VNiRuPt in Pmmm was studied in r2SCAN meta-GGA, where its Curie temperature (Tc) equals 579 K, its mean-field transition temperature T<sub>MF</sub> equals 648 K, its paramagnetic Curie–Weiss temperature equals 648 K, its magnon bandwidth W equals 524 meV, its magnon stiffness constant D equals 3430 meV Å² and its exchange stiffness equals 17 pJ/m.